Calculations on Al substituting for Zn in AuZnGe [F-43m] (1 in 8) with HSE06 hybrid DFT yield a N(E) within ~0.4 eV of E$_F$ of 0.241 states/eV per atom.